Within r2SCAN+rVV10, Ag(111) + 13.9 H/nm² (adsorbed on the bare surface) (0.86 nm² cell) (remark: from a provisional projection) is found to have an initial mean ICOHP of intact Ag–Ag backbonds, surface Ag later bonded to 3 added H of -0.62 eV and a ⟨ICOHP⟩ of intact Ag–Ag backbonds, after modification, surface Ag with 3 added H of -0.50 eV.